| Formula | System | Method | Remark | O K-edge absorption cross section at the 1st of 4 peaks [Mb] | Oxygen K-edge photoabsorption cross section at peak 2 of 4 [Mb] | σ_peak (O K-edge XAS, peak 3 of 4) [Mb] | O K-edge absorption cross section at the 4th of 4 peaks [Mb] |
|---|---|---|---|---|---|---|---|
| low-density amorphous InGaZnO₄ (5.53 g/cm³) | O atom (neighbours Ga at 1.89 Å (which has 4 O), In at 2.10 Å (5 O), In at 2.11 Å (6 O)), defect-free, melt-quenched sample 2, broadened by 1 eV, energy scale aligned to the experimental peak of ZnO | r²SCAN with half a core hole | not checked against measurements; a learned potential made the glass | 0.84 | 1.08 | 0.98 | 0.41 |